Calculated properties

Task: estimate the PBEsol result for randomly placed interstitial B atoms in Al [Fm-3m] (12.0 per 100 lattice sites).
Answer: density of states at the Fermi level 0.39 states/(eV atom)

Task: estimate the PBEsol result for randomly distributed substitutional Ge on Si sites in NiSi₂ [Fm-3m] (c = 12.1/100 per lattice site, or 18% relative to Si sites only).
Answer: density of states at the Fermi level 0.32 states/(eV atom)